ScZrRhCu (space group No. 216), +2.25% biaxial strain in (001), no Poisson relaxation by r2SCAN meta-GGA => lowest Γ-point phonon frequency excluding acoustic modes (imaginary reported as negative) 58.41 1/cm
Y<sub>6</sub>N<sub>3</sub>S<sub>2</sub>O (space group No. 12) by SevenNet-l3i5 (machine-learned potential) => lowest Γ-point phonon frequency excluding acoustic modes (imaginary reported as negative) 100.2 1/cm
Co<sub>8</sub>SnGe (space group No. 12) by DFT (PBEsol) => lowest Γ-point phonon frequency excluding acoustic modes (imaginary reported as negative) 80.47 1/cm
Au<sub>4</sub>AgSn<sub>3</sub> (space group No. 25), +2% strain along the [001] axis, no transverse cell relaxation by PET-OMat-S (machine-learned potential) => lowest Γ-point phonon frequency excluding acoustic modes (imaginary reported as negative) 24.35 1/cm